Computed values

At the PBEsol+DMFT level, the neutral Cr vacancy (VCr) (next to 4 Cr and 4 Fe) in Cr2FeAl (F-43m, No. 216) (supercell size: 32 atoms) shows a long-time d-shell moment in the paramagnet (maximum over sites) of 1.766 μB and a largest equal-time local magnetic moment of any d shell of 2.606 μB.
At the BLYP level, the neutral Bi vacancy (VBi) (6-fold site) in a sheet of bismuth(III) telluride (Bi2Te3) (supercell size: 30 atoms) shows a computed max. energy gap near E_F of 0.692 eV and a computed HOMO-LUMO gap of 0.000 eV.
At the r2SCAN meta-GGA level, a neutral Au antisite on the Ni site (AuNi) in NiAuCu2Zn4 (R-3m, No. 166) (supercell size: 32 atoms) shows a mean density of states in a window of roughly ±0.4 eV centred on E_F of 0.266 states/eV per atom.
At the r2SCAN meta-GGA level, Ti2NbZn3 (P4/mmm) shows a formation energy per atom of -0.2 eV per atom.
According to r2SCAN meta-GGA, the (010) surface of Hf3TiIn (Cmcm) (11.3 Å film) has an average nearest-neighbor distance ⟨d_NN⟩ of 2.996 angstrom, a film thickness t from the outermost nuclear positions of 9.086 angstrom and a separation of the closest pair of atoms of 2.960 angstrom.
At the PBEsol+DMFT level, the D019 Fe3Ge (10-11) surface (6.0 Å thin film) shows a computed band gap of 0.0 eV.
According to r2SCAN meta-GGA, Ge substituting for As in Sn2AsTe (R3m) (1 in 7) has a substitution energy of 0.7 eV.
At the OFR2 level, a neutral Hf antisite on the Ni site (HfNi) in HfNi2As2 (P-3m1, No. 164) (supercell size: 30 atoms) shows a mean density of states in a window of roughly ±0.4 eV centred on E_F of 0.497 states/eV per atom.
According to HSE06 hybrid DFT, a Sb dopant on a Ge site (SbGe) (site 1 of 3) in La2Cu3MnGe4 (C222, No. 21) (site fraction 1/12) (remark: doubtful: it includes the strain energy of another functional's geometry) has a substitution energy of 0.1 eV.
At the r2SCAN meta-GGA level, Zn substituting for Al in Ag2AlGaTe4 (I-4) (1 in 4) shows a substitution energy of 0.8 eV.
At the r2SCAN+D3(BJ) level, an As dopant on a C site (AsC) in YAlCO (R-3m, No. 166) (site fraction 1/8) (remark: doubtful) shows a substitution energy of -0.6 eV.
According to r2SCAN+rVV10, CoAuIn3 (P3m1, No. 156) has a volume of 19 Å^3/atom.
At the r2SCAN meta-GGA level, a P dopant on an Al site (PAl) in rhombohedral BiAlO3 (R3c, No. 161) (site fraction 1/8) shows a substitution energy of 6.4 eV.
According to r2SCAN meta-GGA, Ti3NbC2N2 (R3m, No. 160) has a formation energy per atom of -1.4 eV per atom.
At the DFT-LDA level, the neutral F vacancy (VF) (site 2 of 6) in K2AsHF6 (P1, No. 1) (supercell size: 30 atoms) shows a total spin moment per cell of 1 μB and a maximum site-projected spin moment of 0.746 μB.
According to WC, Al2Si2O7 (C2/m, No. 12) (remark: doubtful: it includes the strain energy of another functional's geometry) has a formation energy per atom of -2.8 eV per atom. As measured, Al2Si2O7 (metakaolinite) has a formation enthalpy of -3341 kJ/mol, or -3.1481 eV/atom (298 K).
At the DFT (PBEsol) level, a neutral Ta vacancy in TiTaAl4 (I-4m2) (24-atom cell, from the pure elements) shows a formation energy of 1.0 eV.
According to HSE12s, the BeZnTe2 (11-20) surface (P3m1, No. 156) (8.2 Å thin film) (remark: doubtful: it includes the strain energy of another functional's geometry) has a surface energy per unit area of 0.3 J/m^2.
According to HSE06 hybrid DFT, the Rh6Zn5B (001) surface (Immm, No. 71) (12.2 Å thin film) (remark: doubtful: it includes the strain energy of another functional's geometry) has a surface energy per unit area of 1.7 J/m^2.
According to DFT (PBEsol), the (11-20) surface of Nb3WCN3 (P3m1) (4.4 Å film) has a surface energy per unit area of 3.4 J/m^2.
At the DFT-LDA level, the MnNi3Ga2 (10-10) surface (P-3m1, No. 164) (10.5 Å thin film) shows a workfunction of 4.8 eV.
According to r2SCAN meta-GGA, LaY2Mn4Sn4 (Immm) has a formation energy per atom of -0.5 eV per atom.
According to r2SCAN meta-GGA, the neutral Y vacancy (VY) in YSc2In3N6 (P4/mmm, No. 123) (48-atom simulation cell, with respect to the elemental phases) has a formation energy of 9.6 eV.
At the SG4 level, caesium arsenide (Cs3As) (P63cm, No. 185) shows a formation energy per atom of -0.2 eV per atom.